Simulation summary

3-atom tungsten cluster adsorbed on the α-cristobalite SiO2(101) surface bearing 2.4 trimethylsiloxy and 2.4 OH groups per nm², most stable flat-lying geometry by r2SCAN+rVV10 (remark: may include a change of the surface itself; an atom lies within the surface; the flat form isn't level) → shortest W-W distance within the cluster 2.23 Å, shortest distance to a surface H atom 2.29 Å, net Bader charge on the cluster 0.35 e, net Hirshfeld spin moment on the cluster 0.0 μB, adhesion energy against the free cluster frozen in this shape (positive if bound) 1.84 eV